Simulation summary

When CsCl-type RbCl (under biaxial strain of +1% in the (110) plane) is calculated with DFT-PBE (remark: doubtful), the hole conductivity effective mass (directional harmonic mean) is 1.467 mₑ.
When La2ScAlO6 (P4/mmm) (at 1.5 GPa) is calculated with DFT (r2SCAN), the hole conductivity effective mass (directional harmonic mean) is 0.754 mₑ.
We ran DFT-PBEsol on Mg₂ZnO₃ (P3̄m1) (uniaxial [0001] strain of +2%) and found that its hole conductivity effective mass (directional harmonic mean) is 1.044 mₑ.
We ran DFT-PBEsol on SrSnNCl (R3m) (remark: doubtful) and found that its hole conductivity effective mass (directional harmonic mean) is 0.932 mₑ.
We ran rev-vdW-DF2 on ordered Mo₀.₅W₀.₅SSe (P6̄m2) and found that its hole conductivity effective mass (directional harmonic mean) is 0.791 mₑ.
We ran DFT-PBEsol on YSc₂InN₄ (I4̄m2) (uniaxial [110] strain of +0.8%) and found that its hole conductivity effective mass (directional harmonic mean) is 0.378 mₑ, its ΔE vs. the undeformed cell is 0.709 meV/atom and its uniaxial stress (tension positive) is 2.438 GPa.
We ran DFT-PBE on wurtzite AlN (P63mc) (+1.6% uniaxial strain along [0001]) and found that its hole conductivity effective mass (directional harmonic mean) is 0.734 mₑ, its ΔE vs. the undeformed cell is 2.498 meV/atom and its uniaxial stress (tension positive) is 5.135 GPa.
When ordered SnSe₁.₂₅S₀.₇₅ (Cm) (uniaxial [100] strain of +1%) is calculated with DFT-PBE (remark: doubtful), the hole conductivity effective mass (directional harmonic mean) is 0.716 mₑ.
We ran DFT-PBEsol on Li₈S₃O (Pm3̄m) (under biaxial strain of +1.5% in the (001) plane) and found that its hole conductivity effective mass (directional harmonic mean) is 0.757 mₑ, its ΔE vs. the undeformed cell is 2.006 meV/atom and its average of the two in-plane principal stresses (tension taken as positive) is 1.645 GPa.
When ordered Sc₀.₂₅In₀.₅Ga₀.₂₅N (Cm) (under biaxial strain of -1% in the (001) plane) is calculated with DFT-PBEsol (remark: doubtful), the hole conductivity effective mass (directional harmonic mean) is 1.140 mₑ.
When Mg₂CdZn₃Se₆ (P3m1) (under biaxial strain of -0.5% in the (112̄0) plane) is calculated with DFT-PBEsol, the hole conductivity effective mass (directional harmonic mean) is 0.384 mₑ, the ΔE vs. the undeformed cell is 0.404 meV/atom and the average of the two in-plane principal stresses (tension taken as positive) is -0.447 GPa.
When Li₂CuTeS₃I (Cm) is calculated with GLLB-SC, the hole conductivity effective mass (directional harmonic mean) is 0.682 mₑ.
When NaHSeO₄ (P2₁/c) is calculated with DFT-PBE (remark: doubtful), the hole conductivity effective mass (directional harmonic mean) is 7.455 mₑ.
We ran DFT-PBEsol on MgZr₂O₅ (Cmcm) (remark: doubtful) and found that its hole conductivity effective mass (directional harmonic mean) is 1.143 mₑ.
When ordered W₀.₅Mo₀.₅S₀.₂₅Se₁.₇₅ (Pm) (under biaxial strain of +4.5% in the (001) plane) is calculated with PBE+D3(BJ), the hole conductivity effective mass (directional harmonic mean) is 0.677 mₑ, the ΔE vs. the undeformed cell is 51.74 meV/atom and the average of the two in-plane principal stresses (tension taken as positive) is 8.997 GPa.
We ran PW91 on ordered Hf₀.₂₅Zr₀.₇₅O₂ (P4̄m2) (remark: doubtful) and found that its hole conductivity effective mass (directional harmonic mean) is 1.248 mₑ.